compound  symmetry  system  functional  remark  result
(11-20)-oriented Ti2FeCoSb2 surface  R3m  4.1 Å thick film  DFT-PBEsol  -  specific surface energy 1.7 J m⁻²
Ba3SiCl2  Immm  neutral Cl vacancy, 30-atom cell, from the pure elements  DFT-HSE06  doubtful: it includes the strain energy of another functional's geometry  formation enthalpy 4.4 eV
SrRu2P2  I4/mmm  -  DFT-PBEsol  -  DOS within ~0.4 eV of EF 0.344 states/eV per atom
Hf4Rh3Zn  I4/mmm  -  DFT-r2SCAN  -  formation energy per atom -0.7 eV per atom
TaWCr2  P4/mmm  neutral Ta vacancy, 32-atom cell, from the pure elements  r2SCAN+rVV10  -  formation enthalpy 5.3 eV
Cs3Cl2Br  P-3m1  -  PET-OMat-S+D3(BJ) (machine-learned potential)  -  formation energy per atom -2.2 eV per atom
La2SnI2  P-3m1  sheet, 3 layers  HSEsol  -  electron affinity (EA) 4.3 eV
VMo2NbS8  Cm  neutral H interstitial (H_i), 24 atoms per supercell  r2SCAN+rVV10  -  DOS within ~0.4 eV of EF 0.388 states/eV per atom
V6MnIn  Pm-3  Cu substituting for Mn, 1 in 4  r2SCAN+rVV10  -  DOS within ~0.4 eV of EF 1.000 states/eV per atom
RbScTe2  P63/mmc  neutral Rb self-interstitial (Rb_i), 32 atoms per supercell  DFT-r2SCAN  doubtful  total magnetization of the cell 0.328 Bohr magnetons; maximum spin magnetic moment on a single atom 0.031 Bohr magnetons
famatinite Cu3SbS4  -  Na incorporated on the Cu sublattice (Na_Cu) (site 1 of 2), 1 of 12 replaced  DFT-HSE06  -  DOS within ~0.4 eV of EF 0.025 states/eV per atom
SrRh2Sn2  P4/nmm  neutral antisite Rh on the Sn sublattice (Rh_Sn) (4-fold site), 30 atoms per supercell  DFT-r2SCAN  -  mean outward displacement of first-shell atoms from the defect site -0.026 Å; largest host-atom relaxation distance 0.120 Å